formula	theory	E_c(Ga0.25Al0.75Sb) - E_c(AlSb) [eV]	E_v(AlSb) - E_v(Ga0.25Al0.75Sb) [eV]	calculated band gap E_g of AlSb [eV]	calculated band gap E_g of Ga0.25Al0.75Sb [eV]
AlSb/Ga0.25Al0.75Sb heterojunction, pseudomorphic on AlSb(110)	HSE06 + SOC	-0.0129	-0.127	1.54	1.40